Crystal  System  Functional  Remark  N_contacts/A for Sc(film)–Al(electrode) [per nm²]  Minimum Sc(film)–Al(electrode) interatomic distance d_min [Å]  Average Sc(film)–Al(electrode) contact distance [Å]
wurtzite Al0.67Sc0.33N(0001) film sandwiched between two Al(111) electrodes under short-circuit boundary conditions  8 cation planes thick, ordered alloy with zigzag chains of the rarer cation, fcc Al strained to fit the film, abrupt single-domain model, with 1/3 O added for each outermost cation at its top interface, polarized away from the top interface, at the interface that the polarization points away from  r2SCAN+rVV10  not checked against measurements; an electrode reconstructed  7.2  3.28  3.33